Relaxed structures from a DFT study of the ligand transfer F* + SiFCl3 → Cl* + SiF2Cl2, which hands Cl to a top Zn atom (originally bonded to 4 F and 1 O) on fluorinated wurtzite ZnO(10-10), with 11.9 F per nm²

They can include metastable forms and reference structures, such as a clean host or a free molecule. Learned potentials proposed many of the starting structures, and made any amorphous part.

A slab (Cl3F33O48SiZn64), relaxed in r2SCAN+rVV10 with the first 72 atoms held:
149
Lattice="12.232 0 0 -5.4269 10.9622 0 0 0 30" pbc="T T F"
F 7.604 2.604 6
F 3.189 5.344 6
F -1.225 8.085 6
F 6.592 10.825 6
F 5.708 0.108 6.566
F 1.293 2.848 6.566
F 9.11 5.589 6.566
F 4.696 8.329 6.566
Zn 0.763 1.065 7.164
Zn 8.58 3.806 7.164
Zn 4.166 6.546 7.164
Zn -0.249 9.287 7.164
Zn 6.806 1.475 7.353
Zn 2.391 4.216 7.353
Zn -2.023 6.957 7.353
Zn 5.794 9.697 7.353
O 2.419 0.333 7.753
O 10.237 3.073 7.753
O 5.822 5.814 7.753
O 1.407 8.554 7.753
F 8.484 0.379 7.923
F 4.069 3.119 7.923
F -0.345 5.86 7.923
F 7.472 8.6 7.923
O 11.643 0.29 8.563
Zn 10.093 1.431 8.645
O 7.228 3.031 8.563
Zn 5.678 4.171 8.645
O 2.813 5.771 8.563
Zn 1.264 6.912 8.645
O -1.601 8.512 8.563
Zn -3.151 9.652 8.645
Zn 3.641 1.34 8.679
Zn -0.774 4.081 8.679
Zn 7.043 6.822 8.679
Zn 2.629 9.562 8.679
F 5.519 0.695 8.988
F 1.105 3.436 8.988
F 8.922 6.176 8.988
F 4.507 8.917 8.988
Zn 12.2 0.006 10.413
Zn 7.785 2.747 10.413
Zn 3.371 5.487 10.413
Zn -1.044 8.228 10.413
O 9.46 1.704 10.505
O 5.045 4.444 10.505
O 0.63 7.185 10.505
O -3.784 9.925 10.505
O 3.331 1.725 10.573
O -1.083 4.466 10.573
O 6.734 7.206 10.573
O 2.319 9.947 10.573
Zn 6.114 0.017 10.766
Zn 1.699 2.757 10.766
Zn -2.716 5.498 10.766
Zn 5.102 8.238 10.766
Zn 9.171 0.023 11.44
Zn 10.832 2.724 11.447
Zn 4.756 2.763 11.44
Zn 0.342 5.504 11.44
Zn 6.417 5.465 11.447
Zn -4.073 8.244 11.44
Zn 2.002 8.205 11.447
Zn -2.412 10.946 11.447
O 0.27 1.677 11.48
O 6.446 1.766 11.519
O 8.087 4.417 11.48
O 2.031 4.507 11.519
O -2.384 7.247 11.519
O 3.673 7.158 11.48
O -0.742 9.898 11.48
O 5.433 9.988 11.519
O 2.48 0.298 13.341
O 8.665 0.388 13.308
Zn 0.797 1.333 13.349
O 10.306 3.033 13.347
O 4.252 3.129 13.31
Zn 8.617 4.058 13.342
O 5.884 5.775 13.344
O -0.161 5.869 13.312
Zn 4.197 6.806 13.347
O 1.473 8.511 13.344
O 7.653 8.608 13.31
Zn -0.207 9.553 13.342
Zn 6.985 1.409 13.372
Zn 2.573 4.148 13.378
Zn -1.837 6.895 13.373
Zn 5.977 9.627 13.373
Zn 2.905 9.597 14.046
Zn 3.913 1.377 14.053
Zn -0.499 4.123 14.062
Zn 7.32 6.856 14.053
O 5.553 0.343 14.213
O 1.136 3.082 14.221
O 8.955 5.815 14.181
O 4.541 8.559 14.211
O 11.676 0.332 14.331
O 7.264 3.069 14.334
O 2.849 5.812 14.342
O -1.558 8.565 14.32
Zn 10.001 1.364 14.421
Zn 5.588 4.108 14.425
Zn 1.171 6.847 14.431
Zn -3.243 9.588 14.421
F 3.323 2.055 15.833
F 6.719 7.52 15.841
F 2.312 10.255 15.834
F -1.092 4.792 15.853
Zn 1.437 2.708 16.12
Zn 9.255 5.443 16.077
Zn 4.839 8.18 16.103
Zn 0.432 10.923 16.105
Zn 0.076 0.052 16.181
Zn 7.906 2.782 16.183
Zn 3.489 5.533 16.195
Zn -0.925 8.285 16.177
O 9.449 1.635 16.276
O 5.035 4.391 16.278
O 0.611 7.13 16.282
O -3.801 9.884 16.265
F -2.609 7.275 16.696
F 6.293 1.73 16.889
F 1.868 4.481 16.887
F 5.276 9.949 16.886
O 8.047 4.447 17.024
O 0.239 1.692 17.07
O 3.637 7.185 17.069
O -0.777 9.93 17.063
Zn 9.024 0.078 17.469
Zn 4.621 2.829 17.47
Zn 0.191 5.578 17.497
Zn 8.019 8.315 17.459
Zn 10.81 2.395 17.676
Zn 6.408 5.158 17.671
Zn 1.977 7.905 17.663
Zn -2.439 10.651 17.651
F 3.523 1.468 18.261
F -0.824 4.149 18.286
F 6.971 6.927 18.282
F 2.502 9.685 18.271
F 9.842 1.184 18.835
F 5.453 3.934 18.829
F 1.043 6.684 18.84
F -3.394 9.43 18.817
F -2.055 6.461 19.118
Cl 8.669 4.203 20.227
Si -2.432 5.844 20.533
Cl -0.728 5.381 21.488
Cl -3.48 7.241 21.524

A slab (Cl3F33O48SiZn64), relaxed in r2SCAN+rVV10 with the first 72 atoms held:
149
Lattice="12.232 0 0 -5.4269 10.9622 0 0 0 30" pbc="T T F"
F 7.604 2.604 6
F 3.189 5.344 6
F -1.225 8.085 6
F 6.592 10.825 6
F 5.708 0.108 6.566
F 1.293 2.848 6.566
F 9.11 5.589 6.566
F 4.696 8.329 6.566
Zn 0.763 1.065 7.164
Zn 8.58 3.806 7.164
Zn 4.166 6.546 7.164
Zn -0.249 9.287 7.164
Zn 6.806 1.475 7.353
Zn 2.391 4.216 7.353
Zn -2.023 6.957 7.353
Zn 5.794 9.697 7.353
O 2.419 0.333 7.753
O 10.237 3.073 7.753
O 5.822 5.814 7.753
O 1.407 8.554 7.753
F 8.484 0.379 7.923
F 4.069 3.119 7.923
F -0.345 5.86 7.923
F 7.472 8.6 7.923
O 11.643 0.29 8.563
Zn 10.093 1.431 8.645
O 7.228 3.031 8.563
Zn 5.678 4.171 8.645
O 2.813 5.771 8.563
Zn 1.264 6.912 8.645
O -1.601 8.512 8.563
Zn -3.151 9.652 8.645
Zn 3.641 1.34 8.679
Zn -0.774 4.081 8.679
Zn 7.043 6.822 8.679
Zn 2.629 9.562 8.679
F 5.519 0.695 8.988
F 1.105 3.436 8.988
F 8.922 6.176 8.988
F 4.507 8.917 8.988
Zn 12.2 0.006 10.413
Zn 7.785 2.747 10.413
Zn 3.371 5.487 10.413
Zn -1.044 8.228 10.413
O 9.46 1.704 10.505
O 5.045 4.444 10.505
O 0.63 7.185 10.505
O -3.784 9.925 10.505
O 3.331 1.725 10.573
O -1.083 4.466 10.573
O 6.734 7.206 10.573
O 2.319 9.947 10.573
Zn 6.114 0.017 10.766
Zn 1.699 2.757 10.766
Zn -2.716 5.498 10.766
Zn 5.102 8.238 10.766
Zn 9.171 0.023 11.44
Zn 10.832 2.724 11.447
Zn 4.756 2.763 11.44
Zn 0.342 5.504 11.44
Zn 6.417 5.465 11.447
Zn -4.073 8.244 11.44
Zn 2.002 8.205 11.447
Zn -2.412 10.946 11.447
O 0.27 1.677 11.48
O 6.446 1.766 11.519
O 8.087 4.417 11.48
O 2.031 4.507 11.519
O -2.384 7.247 11.519
O 3.673 7.158 11.48
O -0.742 9.898 11.48
O 5.433 9.988 11.519
O 2.485 0.295 13.344
O 8.664 0.392 13.308
Zn 0.798 1.32 13.343
O 10.296 3.033 13.34
O 4.257 3.128 13.314
Zn 8.609 4.063 13.348
O 5.887 5.769 13.349
O -0.161 5.869 13.31
Zn 4.206 6.809 13.344
O 1.469 8.513 13.345
O 7.655 8.611 13.307
Zn -0.213 9.548 13.347
Zn 6.984 1.41 13.378
Zn 2.575 4.146 13.373
Zn -1.839 6.886 13.373
Zn 5.983 9.639 13.371
Zn -0.501 4.117 14.048
Zn 7.321 6.858 14.047
Zn 2.902 9.599 14.048
Zn 3.916 1.379 14.06
O 5.551 0.337 14.216
O 1.135 3.075 14.194
O 8.955 5.818 14.207
O 4.546 8.57 14.19
O 11.682 0.335 14.346
O 7.259 3.074 14.344
O 2.856 5.812 14.321
O -1.571 8.554 14.329
Zn 10 1.367 14.421
Zn 5.58 4.108 14.443
Zn 1.18 6.842 14.429
Zn -3.245 9.59 14.42
F 3.32 2.057 15.84
F -1.102 4.76 15.833
F 6.729 7.535 15.829
F 2.321 10.277 15.832
Zn 1.43 2.697 16.085
Zn 9.256 5.432 16.099
Zn 4.853 8.207 16.084
Zn 0.431 10.916 16.111
Zn 0.092 0.063 16.201
Zn 7.899 2.791 16.197
Zn 3.487 5.543 16.182
Zn -0.939 8.262 16.176
O 9.453 1.655 16.272
O 5.021 4.391 16.303
O 0.602 7.122 16.272
O -3.796 9.869 16.271
F 1.829 4.506 16.778
F 6.284 1.73 16.875
F -2.555 7.208 16.877
F 5.284 9.961 16.895
O 3.589 7.23 16.978
O 0.245 1.712 17.081
O 8.05 4.445 17.066
O -0.761 9.9 17.067
Zn 9.034 0.095 17.474
Zn 4.611 2.82 17.498
Zn 0.201 5.571 17.48
Zn 8.01 8.302 17.464
Zn 10.809 2.434 17.659
Zn 6.395 5.154 17.684
Zn 1.956 7.929 17.65
Zn -2.426 10.608 17.658
F 3.562 1.407 18.259
F -0.896 4.213 18.272
F 6.902 6.948 18.261
F 2.504 9.7 18.266
F 9.855 1.213 18.824
F 5.514 3.878 18.848
F 1.017 6.707 18.832
F -3.398 9.403 18.824
Cl 2.344 3.817 19.746
Cl 4.164 6.612 20.036
Si 3.164 5.164 21.024
F 4.186 4.389 21.927
Cl 1.735 5.955 22.191

A slab (Cl3F33O48SiZn64), relaxed in r2SCAN+rVV10 with the first 72 atoms held:
149
Lattice="12.232 0 0 -5.4269 10.9622 0 0 0 30" pbc="T T F"
F 7.604 2.604 6
F 3.189 5.344 6
F -1.225 8.085 6
F 6.592 10.825 6
F 5.708 0.108 6.566
F 1.293 2.848 6.566
F 9.11 5.589 6.566
F 4.696 8.329 6.566
Zn 0.763 1.065 7.164
Zn 8.58 3.806 7.164
Zn 4.166 6.546 7.164
Zn -0.249 9.287 7.164
Zn 6.806 1.475 7.353
Zn 2.391 4.216 7.353
Zn -2.023 6.957 7.353
Zn 5.794 9.697 7.353
O 2.419 0.333 7.753
O 10.237 3.073 7.753
O 5.822 5.814 7.753
O 1.407 8.554 7.753
F 8.484 0.379 7.923
F 4.069 3.119 7.923
F -0.345 5.86 7.923
F 7.472 8.6 7.923
O 11.643 0.29 8.563
Zn 10.093 1.431 8.645
O 7.228 3.031 8.563
Zn 5.678 4.171 8.645
O 2.813 5.771 8.563
Zn 1.264 6.912 8.645
O -1.601 8.512 8.563
Zn -3.151 9.652 8.645
Zn 3.641 1.34 8.679
Zn -0.774 4.081 8.679
Zn 7.043 6.822 8.679
Zn 2.629 9.562 8.679
F 5.519 0.695 8.988
F 1.105 3.436 8.988
F 8.922 6.176 8.988
F 4.507 8.917 8.988
Zn 12.2 0.006 10.413
Zn 7.785 2.747 10.413
Zn 3.371 5.487 10.413
Zn -1.044 8.228 10.413
O 9.46 1.704 10.505
O 5.045 4.444 10.505
O 0.63 7.185 10.505
O -3.784 9.925 10.505
O 3.331 1.725 10.573
O -1.083 4.466 10.573
O 6.734 7.206 10.573
O 2.319 9.947 10.573
Zn 6.114 0.017 10.766
Zn 1.699 2.757 10.766
Zn -2.716 5.498 10.766
Zn 5.102 8.238 10.766
Zn 9.171 0.023 11.44
Zn 10.832 2.724 11.447
Zn 4.756 2.763 11.44
Zn 0.342 5.504 11.44
Zn 6.417 5.465 11.447
Zn -4.073 8.244 11.44
Zn 2.002 8.205 11.447
Zn -2.412 10.946 11.447
O 0.27 1.677 11.48
O 6.446 1.766 11.519
O 8.087 4.417 11.48
O 2.031 4.507 11.519
O -2.384 7.247 11.519
O 3.673 7.158 11.48
O -0.742 9.898 11.48
O 5.433 9.988 11.519
O 2.484 0.294 13.344
O 8.664 0.392 13.308
Zn 0.798 1.321 13.343
O 10.297 3.034 13.341
O 4.256 3.128 13.314
Zn 8.611 4.063 13.348
O 5.886 5.769 13.348
O -0.16 5.87 13.31
Zn 4.205 6.81 13.344
O 1.469 8.514 13.345
O 7.655 8.61 13.307
Zn -0.214 9.547 13.347
Zn 6.984 1.411 13.378
Zn 2.575 4.146 13.373
Zn -1.839 6.886 13.373
Zn 5.983 9.638 13.371
Zn -0.499 4.118 14.047
Zn 7.321 6.857 14.045
Zn 2.902 9.6 14.049
Zn 3.915 1.378 14.059
O 5.551 0.337 14.215
O 1.135 3.074 14.196
O 8.956 5.818 14.207
O 4.545 8.57 14.191
O 11.681 0.335 14.344
O 7.26 3.074 14.343
O 2.855 5.813 14.321
O -1.57 8.554 14.331
Zn 9.999 1.367 14.422
Zn 5.581 4.108 14.441
Zn 1.179 6.844 14.43
Zn -3.245 9.589 14.421
F 3.319 2.053 15.839
F -1.099 4.774 15.83
F 6.73 7.532 15.829
F 2.318 10.273 15.834
Zn 1.431 2.697 16.088
Zn 9.256 5.435 16.1
Zn 4.855 8.205 16.084
Zn 0.429 10.918 16.109
Zn 0.09 0.063 16.199
Zn 7.898 2.793 16.197
Zn 3.488 5.54 16.181
Zn -0.938 8.264 16.18
O 9.45 1.653 16.273
O 5.022 4.388 16.3
O 0.606 7.126 16.274
O -3.799 9.869 16.271
F 1.83 4.505 16.779
F 6.284 1.73 16.879
F -2.555 7.21 16.878
F 5.283 9.962 16.89
O 3.598 7.225 16.985
O 0.242 1.711 17.08
O 8.047 4.448 17.065
O -0.766 9.906 17.066
Zn 9.03 0.093 17.473
Zn 4.611 2.821 17.498
Zn 0.199 5.57 17.478
Zn 8.008 8.302 17.465
Zn 10.807 2.431 17.661
Zn 6.392 5.156 17.683
Zn 1.964 7.922 17.655
Zn -2.43 10.613 17.658
F 3.556 1.414 18.26
F -0.905 4.213 18.266
F 6.895 6.951 18.262
F 2.508 9.694 18.269
F 9.853 1.21 18.825
F 5.505 3.886 18.85
F 1.018 6.699 18.831
F -3.402 9.407 18.823
Cl 2.297 3.818 19.765
Cl 4.11 6.618 20.066
Si 3.03 5.217 21.038
F 1.812 5.918 21.734
Cl 4.153 4.322 22.444

A slab (Cl3F33O48SiZn64), relaxed in r2SCAN+rVV10 with the first 72 atoms held:
149
Lattice="12.232 0 0 -5.4269 10.9622 0 0 0 30" pbc="T T F"
F 7.604 2.604 6
F 3.189 5.344 6
F -1.225 8.085 6
F 6.592 10.825 6
F 5.708 0.108 6.566
F 1.293 2.848 6.566
F 9.11 5.589 6.566
F 4.696 8.329 6.566
Zn 0.763 1.065 7.164
Zn 8.58 3.806 7.164
Zn 4.166 6.546 7.164
Zn -0.249 9.287 7.164
Zn 6.806 1.475 7.353
Zn 2.391 4.216 7.353
Zn -2.023 6.957 7.353
Zn 5.794 9.697 7.353
O 2.419 0.333 7.753
O 10.237 3.073 7.753
O 5.822 5.814 7.753
O 1.407 8.554 7.753
F 8.484 0.379 7.923
F 4.069 3.119 7.923
F -0.345 5.86 7.923
F 7.472 8.6 7.923
O 11.643 0.29 8.563
Zn 10.093 1.431 8.645
O 7.228 3.031 8.563
Zn 5.678 4.171 8.645
O 2.813 5.771 8.563
Zn 1.264 6.912 8.645
O -1.601 8.512 8.563
Zn -3.151 9.652 8.645
Zn 3.641 1.34 8.679
Zn -0.774 4.081 8.679
Zn 7.043 6.822 8.679
Zn 2.629 9.562 8.679
F 5.519 0.695 8.988
F 1.105 3.436 8.988
F 8.922 6.176 8.988
F 4.507 8.917 8.988
Zn 12.2 0.006 10.413
Zn 7.785 2.747 10.413
Zn 3.371 5.487 10.413
Zn -1.044 8.228 10.413
O 9.46 1.704 10.505
O 5.045 4.444 10.505
O 0.63 7.185 10.505
O -3.784 9.925 10.505
O 3.331 1.725 10.573
O -1.083 4.466 10.573
O 6.734 7.206 10.573
O 2.319 9.947 10.573
Zn 6.114 0.017 10.766
Zn 1.699 2.757 10.766
Zn -2.716 5.498 10.766
Zn 5.102 8.238 10.766
Zn 9.171 0.023 11.44
Zn 10.832 2.724 11.447
Zn 4.756 2.763 11.44
Zn 0.342 5.504 11.44
Zn 6.417 5.465 11.447
Zn -4.073 8.244 11.44
Zn 2.002 8.205 11.447
Zn -2.412 10.946 11.447
O 0.27 1.677 11.48
O 6.446 1.766 11.519
O 8.087 4.417 11.48
O 2.031 4.507 11.519
O -2.384 7.247 11.519
O 3.673 7.158 11.48
O -0.742 9.898 11.48
O 5.433 9.988 11.519
O 2.484 0.293 13.346
O 8.663 0.388 13.312
Zn 0.796 1.321 13.342
O 10.298 3.028 13.346
O 4.25 3.128 13.313
Zn 8.613 4.063 13.35
O 5.897 5.772 13.347
O -0.161 5.869 13.312
Zn 4.216 6.807 13.339
O 1.466 8.521 13.338
O 7.658 8.602 13.311
Zn -0.215 9.556 13.348
Zn 6.982 1.404 13.376
Zn 2.576 4.156 13.372
Zn -1.839 6.888 13.373
Zn 5.984 9.628 13.37
Zn 2.906 9.594 14.045
Zn 3.906 1.385 14.07
Zn -0.503 4.117 14.052
Zn 7.343 6.843 14.053
O 5.544 0.343 14.222
O 1.137 3.078 14.181
O 8.977 5.807 14.222
O 4.546 8.563 14.199
O 11.676 0.33 14.333
O 7.258 3.069 14.332
O 2.854 5.828 14.317
O -1.569 8.557 14.328
Zn 9.998 1.365 14.429
Zn 5.584 4.106 14.431
Zn 1.174 6.852 14.418
Zn -3.245 9.589 14.424
F 6.743 7.524 15.826
F 2.299 10.232 15.836
F 3.297 2.047 15.861
F -1.066 4.746 15.858
Zn 1.417 2.728 16.08
Zn 9.293 5.425 16.127
Zn 4.865 8.18 16.085
Zn 0.42 10.928 16.116
Zn 0.093 0.054 16.184
Zn 7.885 2.796 16.191
Zn 3.477 5.556 16.176
Zn -0.938 8.285 16.177
O 9.418 1.635 16.281
O 4.998 4.386 16.275
O 0.626 7.17 16.265
O -3.795 9.871 16.279
F 1.789 4.551 16.735
F 6.271 1.739 16.882
F -2.551 7.221 16.869
F 5.282 9.95 16.866
O 0.2 1.729 17.017
O 7.999 4.47 17.015
O 3.648 7.204 17.049
O -0.775 9.918 17.074
Zn 9.019 0.058 17.452
Zn 4.596 2.838 17.492
Zn 0.235 5.652 17.496
Zn 8.008 8.298 17.467
Zn 6.36 5.184 17.649
Zn 1.999 7.957 17.633
Zn 10.775 2.364 17.679
Zn -2.437 10.616 17.679
F 3.589 1.406 18.291
F 6.883 6.96 18.262
F 2.472 9.717 18.285
Cl -1.175 4.376 18.735
F 9.901 1.076 18.833
F 5.444 3.951 18.83
F 1.112 6.743 18.838
F -3.402 9.397 18.833
F 2.385 3.682 19.167
Cl 0.952 1.34 20.237
Si 2.105 2.956 20.547
Cl 3.84 2.508 21.432
F 1.311 3.983 21.424

A slab (Cl3F33O48SiZn64), relaxed in r2SCAN+rVV10 with the first 72 atoms held:
149
Lattice="12.232 0 0 -5.4269 10.9622 0 0 0 30" pbc="T T F"
F 7.604 2.604 6
F 3.189 5.344 6
F -1.225 8.085 6
F 6.592 10.825 6
F 5.708 0.108 6.566
F 1.293 2.848 6.566
F 9.11 5.589 6.566
F 4.696 8.329 6.566
Zn 0.763 1.065 7.164
Zn 8.58 3.806 7.164
Zn 4.166 6.546 7.164
Zn -0.249 9.287 7.164
Zn 6.806 1.475 7.353
Zn 2.391 4.216 7.353
Zn -2.023 6.957 7.353
Zn 5.794 9.697 7.353
O 2.419 0.333 7.753
O 10.237 3.073 7.753
O 5.822 5.814 7.753
O 1.407 8.554 7.753
F 8.484 0.379 7.923
F 4.069 3.119 7.923
F -0.345 5.86 7.923
F 7.472 8.6 7.923
O 11.643 0.29 8.563
Zn 10.093 1.431 8.645
O 7.228 3.031 8.563
Zn 5.678 4.171 8.645
O 2.813 5.771 8.563
Zn 1.264 6.912 8.645
O -1.601 8.512 8.563
Zn -3.151 9.652 8.645
Zn 3.641 1.34 8.679
Zn -0.774 4.081 8.679
Zn 7.043 6.822 8.679
Zn 2.629 9.562 8.679
F 5.519 0.695 8.988
F 1.105 3.436 8.988
F 8.922 6.176 8.988
F 4.507 8.917 8.988
Zn 12.2 0.006 10.413
Zn 7.785 2.747 10.413
Zn 3.371 5.487 10.413
Zn -1.044 8.228 10.413
O 9.46 1.704 10.505
O 5.045 4.444 10.505
O 0.63 7.185 10.505
O -3.784 9.925 10.505
O 3.331 1.725 10.573
O -1.083 4.466 10.573
O 6.734 7.206 10.573
O 2.319 9.947 10.573
Zn 6.114 0.017 10.766
Zn 1.699 2.757 10.766
Zn -2.716 5.498 10.766
Zn 5.102 8.238 10.766
Zn 9.171 0.023 11.44
Zn 10.832 2.724 11.447
Zn 4.756 2.763 11.44
Zn 0.342 5.504 11.44
Zn 6.417 5.465 11.447
Zn -4.073 8.244 11.44
Zn 2.002 8.205 11.447
Zn -2.412 10.946 11.447
O 0.27 1.677 11.48
O 6.446 1.766 11.519
O 8.087 4.417 11.48
O 2.031 4.507 11.519
O -2.384 7.247 11.519
O 3.673 7.158 11.48
O -0.742 9.898 11.48
O 5.433 9.988 11.519
O 2.488 0.292 13.344
O 8.666 0.39 13.308
Zn 0.811 1.334 13.341
O 10.295 3.039 13.343
O 4.253 3.133 13.311
O 5.887 5.772 13.349
O -0.164 5.871 13.307
Zn 4.199 6.797 13.343
O 1.47 8.51 13.34
O 7.656 8.605 13.314
Zn -0.213 9.541 13.345
Zn 6.987 1.408 13.374
Zn 8.607 4.071 13.35
Zn 2.575 4.153 13.375
Zn -1.847 6.885 13.378
Zn 5.98 9.633 13.373
Zn 3.922 1.379 14.047
Zn -0.5 4.119 14.045
Zn 2.907 9.595 14.039
Zn 7.309 6.862 14.073
O 5.552 0.334 14.204
O 1.139 3.086 14.211
O 8.948 5.822 14.221
O 4.542 8.554 14.185
O 11.69 0.342 14.315
O 7.25 3.076 14.331
O 2.852 5.811 14.346
O -1.561 8.549 14.339
Zn 10.008 1.363 14.417
Zn 5.575 4.114 14.441
Zn 1.173 6.846 14.424
Zn -3.236 9.584 14.42
F 3.327 2.055 15.828
F -1.082 4.812 15.825
F 2.297 10.24 15.82
F 6.703 7.526 15.864
Zn 1.442 2.712 16.105
Zn 9.251 5.433 16.116
Zn 4.819 8.197 16.087
Zn 0.423 10.907 16.096
Zn 0.101 0.059 16.167
Zn 7.893 2.779 16.175
Zn 3.472 5.552 16.212
Zn -0.929 8.268 16.196
O 9.442 1.649 16.262
O 5.013 4.4 16.297
O 0.62 7.123 16.277
O -3.797 9.86 16.27
F 5.226 10.015 16.719
F 6.274 1.721 16.857
F 1.846 4.489 16.892
F -2.537 7.206 16.878
O 3.589 7.229 17.044
O 0.243 1.701 17.057
O 8.052 4.418 17.059
O -0.785 9.922 17.065
Zn 9.033 0.091 17.458
Zn 4.605 2.803 17.463
Zn 0.154 5.562 17.468
Zn 8.025 8.304 17.471
Zn 10.802 2.398 17.647
Zn 6.397 5.111 17.695
Zn 1.944 7.951 17.665
Zn -2.445 10.636 17.664
F -0.955 4.176 18.24
F 3.489 1.458 18.26
F 7.057 6.857 18.282
F 2.486 9.736 18.262
F 9.887 1.161 18.823
F 5.492 3.835 18.831
F -3.405 9.423 18.833
F 5.441 8.876 19.091
Cl 0.806 6.811 19.281
F 4.765 6.49 19.714
Si 5.156 7.897 20.299
Cl 3.581 8.616 21.308
Cl 6.793 7.748 21.437
